Computed values

1. tin silicide (Sn2Si5) (R3m), substitutional antimony impurity at the tin site (site 1 of 4), 1 in every 12 substituted: PBEsol substitutional energy 0.52 eV
2. t-hafnium(IV) oxide, (100) facet, t_film = 8.8 Å: SevenNet-l3i5 (machine-learned potential) surface energy γ 1.40 J m-2
3. InGa2SbBi2 (P3m1): PBEsol DOS near E_F (about ±0.4 eV) 0.105 states/eV per atom
4. β-NaFeO2-type magnesium silicon nitride: HSE06@PBE calculated band gap 5.57 eV; vs experiment: band gap 5.6 eV (X-ray emission and absorption)
5. H4CdZnO4 (P2/m), sheet, 2-layer stack: r2SCAN+D3(BJ) ionization energy 4.26 eV
6. CoNbO4 (C2/m), (100) surface, 11.5 Å film: PET-MAD-S 1.6 (machine-learned potential) (remark: doubtful: the cells may differ in a second way, such as a distortion that only some of them made, so their differences needn't come from the stated change) surface energy γ 1.59 J m-2
7. BIn3Sb2As2 (Amm2): r2SCAN density ρ 5.669 g/cm3, mean nearest-neighbour distance 2.471 Å, lattice parameter a 4.256 Å, cell parameter along the b axis 8.476 Å, c lattice constant 12.16 Å, average distance from In to its 4 nearest neighbors 2.717 Å
8. zinc blende carborundum, (110) facet, H-terminated 9.2 Å slab: HSE06@PBE calculated band gap 2.98 eV; vs experiment: bulk SiC (3C, F-43m): band gap 2.4 eV (300 K)
9. B3Sb2As (Imm2), (100) facet, t_film = 7.2 Å: SCAN ionization energy 5.17 eV
10. tantalum tungsten sulfide (TaWS4), substitutional chlorine impurity at the sulfur site (next to 1 Ta and 2 W) in a sheet, 6.25% Cl doping: PBE out-of-plane distance between the outermost atoms 3.202 Å, doped-site bond distance d_avg, averaged over the 3 nearest neighbours 2.526 Å, relative variation of the area per atom -0.193 %
11. Cd3TeS2 (Cm): PBEsol calculated largest eigenvalue gap in the neighborhood of the Fermi level 0.918 eV, calculated E_gap (HOMO-LUMO) 0.918 eV
12. BaCdSbF (P4/nmm), (100) surface, 9.3 Å film: PBE+D3(BJ) (remark: doubtful: it includes the strain energy of another functional's geometry) surface energy γ 0.76 J m-2
13. InAlB6N8 (Cm): PET-OMat-S (machine-learned potential) transverse elastic wave velocity in the polycrystal 5.366 km/s, elastic Debye temperature θ_D 875.9 K
14. SnZrSi2O8 (Immm): r2SCAN+rVV10 (remark: doubtful: it includes the strain energy of another functional's geometry) excess enthalpy over a mechanical mixture of Cmmm SnSiO4 and Cmmm ZrSiO4 10.68 meV per atom
15. WMo2S6 (Cm), sheet, 1 layer: PW91 (remark: doubtful: it includes the strain energy of another functional's geometry) ΔH_f -0.89 eV atom⁻¹
16. indium gallium sulfide (InGaS2) (R3m): PBE+D3(BJ) harmonic mean of the directional hole effective masses 0.299 m₀, arithmetic mean of the Voigt and Reuss shear moduli 18.76 GPa, Young's modulus (Voigt–Reuss–Hill average) 47.15 GPa, elastic stiffness constant C11 85.40 GPa, elastic stiffness constant C12 26.60 GPa